Simulation summary

Crystal, Symmetry, Case, Method, Result
CaZnIn, No. 189, -, r²SCAN+rVV10, E_f -0.34 eV atom⁻¹
alpha-Ge3N4, -, "Cu_Ge center (site 2 of 2), sublattice concentration 1/12", r²SCAN+rVV10, total spin magnetic moment of the cell 3 Bohr magnetons; maximum spin magnetic moment on a single atom 0.852 Bohr magnetons